CH2CCH2(ads) → CH2CCH(ads) + H(ads) on the Ru(0001) surface | r2SCAN+rVV10//rev-vdW-DF2 (remark: the same calculation in rev-vdW-DF2 missed its lab check) | activation energy (E_a) relative to the adsorbed reactant state: 0.44 eV | energy of the activated complex relative to the reactant in the gas phase: -2.45 eV
the reaction MoOF2* → MoF2* + O* on Mo(111) | r2SCAN+rVV10//rev-vdW-DF2 (remark: the same calculation in rev-vdW-DF2 missed its lab check) | activation energy (E_a) relative to the adsorbed reactant state: 0.92 eV